Simulation summary

compound  symmetry  case  theory  frequency at 50% cumulative lattice thermal conductivity for 100 nm grains [cm⁻¹]  frequency at 90% cumulative lattice thermal conductivity for 100 nm grains [cm⁻¹]
MgCoSiO4  Pnma  at 300 K  r2SCAN+U  106  280